DFT results

At the GGA-PBEsol level, a (100) TiO$_2$/ZrO$_2$ SL (anatase) (2 and 2 cation planes in turn, stress-free, space group P2/c, the ideal anatase cell's axes, single domain at 0 K and fixed strain) (remark: the same calculation in r2SCAN+rVV10 missed its lab check) shows a lowest principal static dielectric constant of 19.9, an intermediate principal static dielectric constant of 27.8 and a largest principal component of the total (electronic + ionic) static dielectric tensor of 48.9.

At the GGA-PBEsol level, perovskite SrHfO$_3$ with 2 K for Sr and 1 O vacancy per 8 formula units (0 K clamped monodomain response, lowest-energy atomic arrangement found, zero-stress geometry in Pm, axes a$_{pc}$ ≤ b$_{pc}$ ≤ c$_{pc}$) (remark: the same calculation in r2SCAN+rVV10 missed its lab check) shows a lowest principal static dielectric constant of 26.0, an intermediate principal static dielectric constant of 27.9 and a largest principal component of the total (electronic + ionic) static dielectric tensor of 31.3.

According to DFT-LDA, TiO$_2$ in the anatase structure with 1 Ti vacancy accompanying 4 Ti-site V per 16 formula units (lowest-energy configuration in the search, zero-stress geometry, symmetry C2, a ≤ b along the parent anatase axes, single-domain crystal at constant strain, 0 K) (remark: the same calculation in r2SCAN+rVV10 missed its lab check; the cell is polar, so this may be a frozen ferroelectric's response) has a lowest principal static dielectric constant of 24.0, an intermediate principal static dielectric constant of 86.2 and a largest principal component of the total (electronic + ionic) static dielectric tensor of 87.9.

At the GGA-PBEsol level, perovskite PbTiO3 with 4 Zr for Ti in 8 formula units (one quasi-random cell, stress-free, space group Cc, pseudocubic axes a ≤ b ≤ c, single domain at 0 K and fixed strain) (remark: the same calculation in r2SCAN+rVV10 missed its lab check; the cell is polar, so this may be a frozen ferroelectric's response) shows a lowest principal static dielectric constant of 39.2, an intermediate principal static dielectric constant of 105 and a largest principal component of the total (electronic + ionic) static dielectric tensor of 152.